LDA gives monoclinic AgS (space group C2/c) a cell volume per atom of 18.1 Å^3/atom.
PBEsol+D4 predicts that trigonal Zn$_{3}$In$_{2}$O$_{6}$ (space group P3m1) has a cell volume per atom of 12.6 Å^3/atom.